Calculated properties

According to r2SCAN, N on O's site near the interface of amorphous Al2O3 on bixbyite In2O3(001) (2.5 Å into the bixbyite In2O3 from interface 1) (remark: one site in one model; a metastable level in HSE06; includes a wider rearrangement of the stack; the same calculation in HSE06 missed its lab check) has an E_V-referenced ε(+3/+2) of bixbyite In2O3 of 0.99 eV and an E_V-referenced ε(+2/+1) of bixbyite In2O3 of 0.93 eV.